Calculated properties

Q: What does r²SCAN + Boltzmann transport give for O-covered fcc Rh(111), 8.0 O atoms nm⁻², random deposition followed by annealing (mean of 2 samples, 100 Å² surface cell) (remark: this method missed its lab check)?
A: The drift-momentum loss fraction 1 − p on electron scattering (specular = 0) is 0.905 and the (ρ − ρ_bulk)·d per surface of a thick film is 4.69 μΩ cm nm.